DFT results

Crystal, Space group, System, Method, Remark, Computed Eg [eV], measured
Mg2Sn3GeO6, Cm, -, PBEsol, -, 1.75, -
monoclinic TaMoS2Te2, "Pm, no. 6", "2D form, 1L", HSE06, -, 0.00, -
tetragonal MnCoGa, "I4mm, no. 107", "(110) surface plane, 8.3 Å thick", HSEsol, -, 0.00, -
InAl2P2As, -, "(100) film, about 8 Å thick (on the ordered crystal's own axes), with N for the outermost As", sX-LDA, -, 0.73, -
cubic diamond (C), -, -, r2SCAN+rVV10, -, 4.30, "band gap = 5.4 eV (diamond, 0 K)"
Au3Sn2Sb, -, "(110)-oriented film, about 13 Å thick, orientation given in the ordered crystal's axes, with germanium in place of the outermost tin", HISS, -, 0.00, -
IrB, Cmcm, -, r2SCAN, -, 0.00, -
BiSbTe3, -, 2D form, HSE06@PBE, -, 1.14, -
monoclinic ordered CdS0.75Te0.25, "Cm, no. 8", -, evGW0@r2SCAN, -, 0.73, -
rhombohedral LaPdAuIn, "R3m, no. 160", "(11-20) surface plane, 9.4 Å thick", MS1, -, 0.00, -
cubic SrIrSi, "P213, no. 198", -, HSEsol, -, 0.00, -
InGa3N2Sb2, Cm, "(010) surface, 7.6 Å film", r2SCAN, -, 0.99, -
hexagonal Hf2Co3Ge, "P63/mmc, no. 194", "(10-10) surface plane, 12.9 Å thick", HSE06, -, 0.00, -
tetragonal LaCoNiP2, "I-4m2, no. 119", "(100) surface plane, 5.7 Å thick", PBEsol+DMFT, -, 0.00, -
orthorhombic Ti2AlO5, "Cmcm, no. 63", "(001) surface plane, 14.5 Å thick", HSE06, -, 0.00, -
Rh4Ni5, -, "(100)-oriented film, ~8 Å thick ({110} of the parent cubic lattice), outermost Ni replaced by Co", HSE06, -, 0.00, -
Cr2MnZnF8, C2/m, "(100) surface, 6.8 Å film", HISS, not the ground state, 2.59, -
monoclinic BeCdSn2As4, "C2, no. 5", -, r2SCAN, -, 0.45, -
Rb2TiCl4Br2, I4/mmm, "(100) surface, 3.6 Å film", GW (G0W0@r2SCAN), -, 6.03, -
tetragonal V2MoRu3, "P4/mmm, no. 123", "(110) surface plane, 8.2 Å thick", HISS, -, 0.00, -
tetragonal Rb2UO4, "I4/mmm, no. 139", "(100) surface plane, 6.5 Å thick", HSE06, -, 2.02, -
hexagonal Y2Pt3Cu, "P63/mmc, no. 194", "(10-10) surface plane, 9.4 Å thick", r2SCAN, -, 0.00, -
orthorhombic VCu3Ru5, "Imm2, no. 44", -, HSE06, -, 0.00, -
monoclinic CdClI, "P21/m, no. 11", "2D form, number of layers: 3", HSE06+D3, -, 3.61, -